Computed values

## ordered Hf<sub>0.5</sub>Zr<sub>0.5</sub>SeTe, two-dimensional crystal
AM05 results
electron work function: 4.80 eV

## VNbS4, sheet
PBE results
electron work function: 5.94 eV

## TaPtS<sub>3</sub>Se, two-dimensional crystal, biaxially strained in plane by -2%
PBEsol results
remark: doubtful
electron work function: 4.97 eV

## ReSSe, two-dimensional crystal
PBEsol results
remark: doubtful
electron work function: 4.32 eV